DFT results

* double perovskite Ba2ScTaO6: G0W0+BSE binding energy of the first direct exciton 0.479 eV, n_BSE(589 nm) 2.196
* TiPt3 (space group I4/mmm, tetragonal): r2SCAN+D3(BJ) mean density of states in a window of roughly ±0.2 eV centred on E_F 0.532 states/eV per atom, average band velocity magnitude at E_F 3.680 10⁵ m/s
* RbGaH4 (space group F-43m, cubic): hybrid DFT (HSE06) theoretical band gap E_g 5.90 eV
* TiSiO4 (space group I-4, tetragonal): rigid-ion Morse (force field) Voigt–Reuss–Hill shear modulus 34.39 GPa, E_Hill 93.33 GPa, single-crystal elastic constant C11 132.7 GPa, single-crystal elastic constant C12 96.50 GPa, single-crystal elastic constant C44 52.79 GPa, ν (Hill average) 0.357